Computed values

## Mg(VO)<sub>2</sub>(PO<sub>4</sub>)<sub>2</sub> [#14]
r2SCAN+U results
E_above_hull: 0.0 meV per atom
density: 3.39 g/cm³

## SrEuAg2S2F2 [P4mm]
r²SCAN results
real dielectric function ε<sub>1</sub>(633 nm): 5.6
dielectric loss factor ε″ at 633 nm wavelength: 0.66

## Sr<sub>6</sub>Ag<sub>2</sub>S [#14]
r²SCAN results
zz component of the Ag electric-field-gradient tensor in its principal axis system: 3.63 ×10²¹ V/m²
quadrupole asymmetry parameter for silver: 0.84
zz component of the S electric-field-gradient tensor in its principal axis system: -0.77 ×10²¹ V/m²
quadrupole asymmetry parameter for sulfur: 0.75
absolute value of eQV_zz/h at the sulfur nucleus: 1.29 MHz
highest S NQR frequency: 0.700 MHz

## Ti<sub>8</sub>Sn<sub>4</sub>ON<sub>3</sub> [#164]
r²SCAN results
number of electrons in occupied 3d states per Ti atom: 2.8
normalized first moment of the occupied Ti 3d projected density of states about E<sub>F</sub>: -2.48 eV
number of electrons in occupied 5s states per Sn atom: 1.4
normalized first moment of the occupied Sn 5s projected density of states about E<sub>F</sub>: -7.97 eV
number of electrons in occupied 5p states per Sn atom: 2.9
normalized first moment of the occupied Sn 5p projected density of states about E<sub>F</sub>: -3.76 eV

## RbLuZnTe2S [Cmcm]
r2SCAN+rVV10 results
mean atoms-in-molecules (AIM) charge on Rb: 0.80 e
mean atoms-in-molecules (AIM) charge on Lu: 1.86 e
mean atoms-in-molecules (AIM) charge on Zn: 0.69 e
mean atoms-in-molecules (AIM) charge on Te: -1.07 e
mean atoms-in-molecules (AIM) charge on S: -1.23 e

## K<sub>2</sub>Ag<sub>2</sub>SnTe<sub>4</sub> [#42]
r2SCAN+rVV10 results
volume per atom: 32 Å³ per atom

## sodium uranate(V) (NaUO<sub>3</sub>) [#62]
r2SCAN+U results
mean atoms-in-molecules (AIM) charge on Na: 0.89 e
mean atoms-in-molecules (AIM) charge on U: 2.84 e
mean atoms-in-molecules (AIM) charge on O: -1.24 e

## YPt<sub>4</sub>Ga<sub>2</sub> [#136]
r²SCAN results
DOS(E<sub>F</sub>) (with SOC): 0.32 per eV per atom

## Y<sub>3</sub>Co<sub>2</sub>Sn<sub>7</sub> [#65]
r²SCAN results
bulk resistivity times mean free path along the axis where the product is largest: 47.5 ×10⁻¹⁶ Ω m²

## Co<sub>2</sub>Pt [#141]
r²SCAN results
on-site magnetic moment m_Pt: 0.33 μB

## SrScMg2In4 [R-3m]
r²SCAN results
volume per atom: 27 Å³ per atom

## La2Ni3OsSi4 [P-4m2]
r²SCAN results
average interband ε₂ between 800 and 2500 nm: 33

## CuAm<sub>3</sub>GeS<sub>7</sub> [#173]
r²SCAN results
absolute value of eQV_zz/h at the germanium nucleus: 13.2 MHz
highest Ge NQR frequency: 2.20 MHz

## Tl2TcBr2F4 [C2/m]
r2SCAN+rVV10 results
CBM effective mass: 3.80 m0

## Ba<sub>3</sub>PdO [#15]
r2SCAN+rVV10 results
Ba-5d N(E<sub>F</sub>) per eV per Ba atom: 0.54
Pd-4d N(E<sub>F</sub>) per eV per Pd atom: 0.052
O-2p N(E<sub>F</sub>) per eV per O atom: 0.069

## Tl2Cu3RuF12 [C2/m, No. 12]
r2SCAN+U results
number of electrons in occupied 6s states per Tl atom: 1.9
occupied Tl 6s band center relative to the valence band maximum: -3.87 eV
number of electrons in occupied 6p states per Tl atom: 0.3
occupied Tl 6p band center relative to the valence band maximum: -4.53 eV
number of electrons in occupied 3d states per Cu atom: 9.1
occupied Cu 3d band center relative to the valence band maximum: -4.36 eV